## AlAs in P42/mnm
r²SCAN results
bulk modulus K: 69 GPa
experimental value: AlAs (zincblende, F-43m): bulk modulus = 77 GPa